Calculated properties

monoclinic AlIn2N2As (space group Pm), (010) biaxial strain, ε = +1.6% by rVV10 → calculated band gap 0.00 eV
LiTiPO5 (space group Pnma) by HSE03 → calculated band gap 4.95 eV